DFT results

Task: estimate the BEEF-vdW result for Zn substituting for Si (3-fold site) in Yb3Si5 [P31m] (1 in 15).
Answer: average DOS within approximately ±0.4 eV of the Fermi level 0.425 states/eV per atom